* CaH2(110) surface [Fm-3m], 22.8 Å thin film: PBEsol electron affinity 2.5 eV
* CdZnCl4 [C2/m], sheet, 1 layer: PBE+D3(BJ) electron affinity 3.7 eV
* GeSi2C2Sn(11-20) surface [P3m1], 5.2 Å thin film: PBEsol electron affinity 4.5 eV
* MgZnSSe(11-20) surface [P3m1], 10.1 Å thin film: PBE electron affinity 3.6 eV